{"compound": "Ga2Te5 (digallium pentatelluride)", "space_group": "I4/m", "system": "(100) slab, film thickness 3.9 Å", "method": "SevenNet-l3i5 (machine-learned potential)", "surface formation energy [J m⁻²]": 0.13}
{"compound": "TiMo2", "space_group": "P21/m", "system": "(010) surface, 8.8 Å film", "method": "PET-OMat-S (machine-learned potential)", "surface formation energy [J m⁻²]": 2.37}
{"compound": "rutile VO2", "space_group": "P42/mnm", "system": "(100) surface, 11.3 Å film", "method": "PET-OMat-S (machine-learned potential)", "surface formation energy [J m⁻²]": 1.03}
{"compound": "(11-20) Pb3SSeTe surface", "space_group": "P3m1", "system": "film thickness 4.3 Å", "method": "r2SCAN meta-GGA", "remark": "doubtful: it includes the strain energy of another functional's geometry", "surface formation energy [J m⁻²]": 0.20}
{"compound": "(001) MoPt2-type VNi2 surface", "system": "film thickness 18.8 Å", "method": "WC", "remark": "doubtful: it includes the strain energy of another functional's geometry", "surface formation energy [J m⁻²]": 3.04}
{"compound": "(0001) delta-Ni2Al3 surface", "system": "film thickness 19.7 Å", "method": "GGA-PBE", "surface formation energy [J m⁻²]": 1.68}
{"compound": "osbornite (titanium(III) nitride)", "system": "(001) slab, film thickness 10.6 Å", "method": "CHGNet 0.3.0 (machine-learned potential)", "surface formation energy [J m⁻²]": 0.79}
{"compound": "(010) ordered W0.5Mo0.5 surface", "space_group": "Cmmm", "system": "film thickness 4.5 Å", "method": "r2SCAN meta-GGA", "remark": "doubtful: it includes the strain energy of another functional's geometry", "surface formation energy [J m⁻²]": 3.07}
{"compound": "YRe2", "space_group": "P63/mmc", "system": "(10-10) surface, 9.4 Å film", "method": "AM05", "remark": "doubtful: it includes the strain energy of another functional's geometry", "surface formation energy [J m⁻²]": 2.42}
{"compound": "(11-20) MgCdAsCl surface", "space_group": "P3m1", "system": "film thickness 8.8 Å", "method": "r2SCAN meta-GGA", "surface formation energy [J m⁻²]": 0.26}
{"compound": "TlCl (thallous chloride)", "space_group": "Fm-3m", "system": "(001) slab, film thickness 9.8 Å", "method": "WC", "remark": "doubtful: it includes the strain energy of another functional's geometry", "surface formation energy [J m⁻²]": 0.09}
{"compound": "(110) intermetallic CaAu2Cd surface", "space_group": "Fm-3m", "system": "film thickness 9.7 Å", "method": "PET-MAD-S 1.6 (machine-learned potential)", "surface formation energy [J m⁻²]": 0.70}
{"compound": "(100) ordered PtGe0.5Si0.5 surface", "space_group": "Pmma", "system": "film thickness 9.8 Å", "method": "PET-MAD-S 1.6 (machine-learned potential)", "surface formation energy [J m⁻²]": 0.61}
{"compound": "(10-10) intermetallic NiFe surface", "space_group": "R-3m", "system": "film thickness 5.7 Å", "method": "EAM (force field)", "surface formation energy [J m⁻²]": 1.83}
{"compound": "(0001) dhcp aluminium surface", "space_group": "P63/mmc", "system": "film thickness 4.7 Å", "method": "PET-OMAD-S (machine-learned potential)", "surface formation energy [J m⁻²]": 0.87, "experiment": "Al (Fm-3m): mean surface energy = 0.98 J/m² (crystal-vapor)"}
{"compound": "AlGa2N3 (aluminum gallium nitride)", "space_group": "P-3m1", "system": "(10-10) slab, film thickness 10.3 Å", "method": "WC", "remark": "doubtful: it includes the strain energy of another functional's geometry", "surface formation energy [J m⁻²]": 3.00}
{"compound": "MnRuP2", "space_group": "P21/m", "system": "(001) surface, 18.0 Å film", "method": "GGA-PBEsol", "remark": "doubtful", "surface formation energy [J m⁻²]": 2.40}
{"compound": "Sr2TiSnO6 (strontium titanium tin oxide)", "space_group": "I4/m", "system": "(100) slab, film thickness 5.7 Å", "method": "GGA-PBE", "surface formation energy [J m⁻²]": 0.79}
{"compound": "(11-20) InAlCO surface", "space_group": "P3m1", "system": "film thickness 5.1 Å", "method": "GGA-PBE", "remark": "doubtful: it includes the strain energy of another functional's geometry", "surface formation energy [J m⁻²]": 1.18}
{"compound": "(010) intermetallic MoAg surface", "space_group": "P21/m", "system": "film thickness 8.2 Å", "method": "MACE-MPA-0 (machine-learned potential)", "surface formation energy [J m⁻²]": 1.56}
{"compound": "(100) ordered Hf0.5Ti0.5O2 surface", "space_group": "I-4m2", "system": "film thickness 5.8 Å", "method": "optB88-vdW", "remark": "doubtful: it includes the strain energy of another functional's geometry", "surface formation energy [J m⁻²]": 1.04}
{"compound": "In2GaAl2As5 (indium gallium aluminum arsenide)", "space_group": "R3m", "system": "(11-20) slab, film thickness 6.2 Å", "method": "GGA-PBEsol", "surface formation energy [J m⁻²]": 0.67}
{"compound": "B20 NiSi", "space_group": "P213", "system": "(001) surface, 6.8 Å film", "method": "r2SCAN meta-GGA", "surface formation energy [J m⁻²]": 0.95}
{"compound": "(11-20) ordered InP0.4As0.6 surface", "space_group": "R3m", "system": "film thickness 4.3 Å", "method": "PET-MAD-S 1.6+D3(BJ) (machine-learned potential)", "surface formation energy [J m⁻²]": 0.64}